Calculated properties

Formula  Space group  Theory  Magnetic moment per atom [μ_B/atom]
RaN₄  #62  DFT (r2SCAN)  0.00
MgSi₈C₈  #187  DFT (PBEsol)  0.00
MnTl₃O₃  #2  r²SCAN+U  0.00
AlIrSr₂  #160  r²SCAN+rVV10  0.00
Cs2CoO3  Cmcm  r²SCAN+U  0.00
ordered Cd₀.₅Zn₀.₅P₂  #7  DFT (r2SCAN)  0.00
Nb3Fe4ZnSb4  R3m  DFT (r2SCAN)  0.00
Be₂SiS₄  #111  r²SCAN+rVV10  0.00